Calculated properties

Formula  Symmetry  System  Functional  Result  experiment
Ti₂SrO₅  No. 59  temperature: 300  r²SCAN  highest principal lattice thermal conductivity (LTC) at room temperature from an r2SCAN phonon BTE calculation 10.66 W/(m·K); isotopically pure average lattice thermal conductivity at room temperature (r2SCAN, BTE) 7.07 W/(m·K); relative weight of four-phonon processes in the scattering of heat-conducting phonons at room temperature (r2SCAN Boltzmann transport) 5.1 %; cutoff MFP giving half of the total lattice thermal conductivity at room temperature by the BTE with the r2SCAN meta-GGA 21.9 nm; a-axis lattice thermal conductivity at room temperature (r2SCAN, phonon BTE) 6.15 W/(m·K); b-axis κ_l at room temperature obtained by solving the BTE with the r²SCAN functional 10.66 W/(m·K)  -
ZnAg₂GeSe₄  No. 82  temperature: 300  r²SCAN  highest principal lattice thermal conductivity (LTC) at room temperature from an r2SCAN phonon BTE calculation 0.59 W/(m·K); isotopically pure average lattice thermal conductivity at room temperature (r2SCAN, BTE) 0.56 W/(m·K); relative weight of four-phonon processes in the scattering of heat-conducting phonons at room temperature (r2SCAN Boltzmann transport) 33.3 %; cutoff MFP giving half of the total lattice thermal conductivity at room temperature by the BTE with the r2SCAN meta-GGA 4.3 nm; a-axis lattice thermal conductivity at room temperature (r2SCAN, phonon BTE) 0.59 W/(m·K); b-axis κ_l at room temperature obtained by solving the BTE with the r²SCAN functional 0.59 W/(m·K)  -
B2AsP  I-42d  -  r²SCAN  highest principal lattice thermal conductivity (LTC) at room temperature from an r2SCAN phonon BTE calculation 263.27 W/(m·K)  -
3C-SiC  No. 216  temperature: 300, grain: 20  r²SCAN  highest principal lattice thermal conductivity (LTC) at room temperature from an r2SCAN phonon BTE calculation 491.70 W/(m·K); isotopically pure average lattice thermal conductivity at room temperature (r2SCAN, BTE) 571.94 W/(m·K); relative weight of four-phonon processes in the scattering of heat-conducting phonons at room temperature (r2SCAN Boltzmann transport) 1.4 %; cutoff MFP giving half of the total lattice thermal conductivity at room temperature by the BTE with the r2SCAN meta-GGA 516.1 nm; a-axis lattice thermal conductivity at room temperature (r2SCAN, phonon BTE) 491.70 W/(m·K); b-axis κ_l at room temperature obtained by solving the BTE with the r²SCAN functional 491.70 W/(m·K)  thermal conductivity 4.9 W/(cm K), or 490 W/(m K) (β)
InAl4As5  I-4  temperature: 300  r²SCAN+rVV10  highest principal lattice thermal conductivity (LTC) at room temperature from an r2SCAN phonon BTE calculation 27.52 W/(m·K); isotopically pure average lattice thermal conductivity at room temperature (r2SCAN, BTE) 26.75 W/(m·K); relative weight of four-phonon processes in the scattering of heat-conducting phonons at room temperature (r2SCAN Boltzmann transport) 12.2 %; cutoff MFP giving half of the total lattice thermal conductivity at room temperature by the BTE with the r2SCAN meta-GGA 444.4 nm; a-axis lattice thermal conductivity at room temperature (r2SCAN, phonon BTE) 27.52 W/(m·K); b-axis κ_l at room temperature obtained by solving the BTE with the r²SCAN functional 27.52 W/(m·K)  -
wurtzite BeO  No. 186  temperature: 300  r²SCAN  highest principal lattice thermal conductivity (LTC) at room temperature from an r2SCAN phonon BTE calculation 383.02 W/(m·K); isotopically pure average lattice thermal conductivity at room temperature (r2SCAN, BTE) 387.07 W/(m·K); relative weight of four-phonon processes in the scattering of heat-conducting phonons at room temperature (r2SCAN Boltzmann transport) 5.1 %; cutoff MFP giving half of the total lattice thermal conductivity at room temperature by the BTE with the r2SCAN meta-GGA 103.1 nm; a-axis lattice thermal conductivity at room temperature (r2SCAN, phonon BTE) 383.02 W/(m·K); b-axis κ_l at room temperature obtained by solving the BTE with the r²SCAN functional 383.02 W/(m·K)  thermal conductivity 370 W/(m K) (bromellite, in the basal plane)
GaNaGeAs₂  No. 160  temperature: 300  r²SCAN+rVV10  highest principal lattice thermal conductivity (LTC) at room temperature from an r2SCAN phonon BTE calculation 6.83 W/(m·K); isotopically pure average lattice thermal conductivity at room temperature (r2SCAN, BTE) 5.26 W/(m·K); relative weight of four-phonon processes in the scattering of heat-conducting phonons at room temperature (r2SCAN Boltzmann transport) 14.5 %; cutoff MFP giving half of the total lattice thermal conductivity at room temperature by the BTE with the r2SCAN meta-GGA 22.0 nm; a-axis lattice thermal conductivity at room temperature (r2SCAN, phonon BTE) 6.83 W/(m·K); b-axis κ_l at room temperature obtained by solving the BTE with the r²SCAN functional 6.83 W/(m·K)  -
CoBO₃  No. 182  -  r²SCAN  highest principal lattice thermal conductivity (LTC) at room temperature from an r2SCAN phonon BTE calculation 49.32 W/(m·K)  -